compound & space group & case & theory & remark & result \\
\hline
hydroxylated (-111) surface of monoclinic HfO2 with 2.3 terminal OH/nm² and 2.3 bridging OH/nm² & - & gain peak (mostly the N-H stretch of NH bonded to C and Hf) in the infrared difference spectrum (after less before, reacting groups only, field normal to the surface, 20 cm-1 line width) of the step OH* + aniline → NHPh* + H2O, lateral cell size 1.3 nm² & r²SCAN+rVV10 & such values missed their lab check in r2SCAN+rVV10; the product may have lower forms & harmonic wavenumber 3490 cm-1 \\
AlN(10-10), with one NH2 on each top Al and one H on each top N & - & band of the C-H stretch of CH3 bonded to N (the 3rd highest in wavenumber of 3 such; 2 modes per cell) at the reacting site after the step N-H* + Hf(NEtMe)4 → N-Hf(NEtMe)3* + HNEtMe, 0.9 nm² cell & r²SCAN+rVV10 & noisy force constants; the product may have lower forms & harmonic wavenumber (intensity-weighted mean) 2879 cm-1; anharmonic wavenumber (Morse estimate) 2750 cm-1; harmonic wavenumber with D in place of H 2082 cm-1 \\
4H-silicon carbide & - & (C(i)–B(Si)) defect complex, 4H polytype, charge 0, Cs symmetry, local vibrational mode: the 4th highest of 5, mostly of atoms other than the defect's C and B, in a phonon gap & DFT-r2SCAN & its lab check passed, but had no case like this & harmonic wavenumber 718 cm-1; harmonic wavenumber (¹³C in place of ¹²C at a C 1.52 Å from the defect's C) 703 cm-1 \\
Si(001)-(2×1) slab with the remaining surface sites passivated by hydrogen & - & band of the bend of SiH bonded to Cl and two Si (the higher in wavenumber of 2 such; one mode per cell) at the reacting site before the step Cl* + H* → HCl(g) (with both atoms from the first of two neighbouring top atoms that aren't dimerised (SiH-Cl and SiH-H); each site atom also has an outer H), lateral cell size 2.4 nm² & r²SCAN+rVV10 & - & harmonic wavenumber 772 cm-1; harmonic wavenumber with D in place of H 565 cm-1 \\
α-Al2O3(0001) (hydroxylated, bridging OH: 15.3 nm⁻²) & - & band of the bend of OH bonded to two Al (the lower in wavenumber of 2 such; 2 modes per cell) at the reacting site before the step O-H* + Hf(OMe)4 → O-Hf(OMe)3* + MeOH, lateral cell size 1.4 nm² & rev-vdW-DF2 & such values missed their lab check in r2SCAN+rVV10; less sure, as it couples to atoms that were held & harmonic wavenumber (intensity-weighted mean) 772 cm-1 \\
monoclinic ZrO2 & P21/c & C on O's site next to Si on Zr's site, charge +2, at a 3-fold site of O, C1 symmetry, local vibrational mode: the 2nd highest of 2 & HSE06 at r²SCAN's lattice & its lab check passed, but had no case like this & harmonic wavenumber 912 cm-1 \\
amorphous Ta2O5 with 4.7 OH per nm² & - & band of the Ta-O stretch of OH bonded to Ta (the higher in wavenumber of 2 such; 3 modes per cell), 1.3 nm² cell & r²SCAN+rVV10 & such values missed their lab check in r2SCAN+rVV10; one small patch, and a learned potential made the glass & harmonic wavenumber (intensity-weighted mean) 703 cm-1; harmonic wavenumber with D in place of H 692 cm-1 \\
quartz (silica) & P3_221 & (H(i)–Sn(Si)) defect complex, charge -1, C1 symmetry, local vibrational mode: the highest of 2, mainly a stretch of O-H & HSE06 at r²SCAN's lattice & rough, as the stretch pulls hard on its neighbours & harmonic wavenumber (72-site cell, one k-point) 3197 cm-1 \\
(0001) face of beta-Si3N4 carrying 6.0 NH2 sites and 6.0 NH sites per nm² & - & band of the symmetric C-H stretch of CH3 bonded to N (mixed with the C-H stretch of CH3 bonded to N; 2 modes per cell) at the reacting site after the step N-H* + HfCp(NMe2)3 → N-Hf(C5H5)(NMe2)2* + HNMe2, lateral cell size 1.5 nm² & DFT-PBEsol & such values missed their lab check in r2SCAN+rVV10; the product may have lower forms & harmonic wavenumber (intensity-weighted mean) 2846 cm-1 \\
gaseous W(NO) & - & name: nitrosyltungsten & ωB97X-D3(BJ) & a ground state's spin is unsure & harmonic wavenumber (mode 1 of 4 in ascending order) 374 cm-1; harmonic wavenumber (mode 2 of 4 in ascending order) 376 cm-1; harmonic wavenumber (mode 3 of 4 in ascending order) 559 cm-1; harmonic wavenumber (mode 4 of 4 in ascending order) 1714 cm-1 \\
Ru(0001) with no preadsorbed species & - & band of the up-and-down vibration of H bonded to three Ru (one mode per cell) at the reacting site after the step aniline → NHPh* + H* (aniline dissociates at a bond to H), lateral cell size 1.0 nm² & r²SCAN+rVV10 & such values missed their lab check in r2SCAN+rVV10; the product may have lower forms & harmonic wavenumber 1141 cm-1; harmonic wavenumber with D in place of H 807 cm-1 \\
clean GaN(10-10) & - & band of the N-H stretch of NH bonded to three Ga (one mode per cell) at the reacting site after the step H2O(g) → OH* + H* (at two bonded surface atoms (bare Ga and bare N)), lateral cell size 1.3 nm² & r²SCAN+rVV10 & the product may have lower forms & harmonic wavenumber 3418 cm-1; anharmonic wavenumber (Morse estimate) 3259 cm-1; harmonic wavenumber with D in place of H 2497 cm-1 \\
clean Ge(001)-(2×1) surface & - & band of the umbrella of SiH3 bonded to Si (one mode per cell) at the reacting site after the step Si2H6(g) → Si2H5* + H* (at neighbouring atoms of two dimers in one row (bare Ge and bare Ge)), lateral cell size 2.6 nm² & rev-vdW-DF2 & the product may have lower forms & harmonic wavenumber 821 cm-1 \\
monoclinic gallium(III) oxide & - & (H(i)–C(O)) defect complex, charge -1, at a 3-fold site of O, Cs symmetry, local vibrational mode: the 2nd highest of 4, a bend or wag of H across its bond to C & RPBE at r²SCAN's lattice & - & harmonic wavenumber 915 cm-1 \\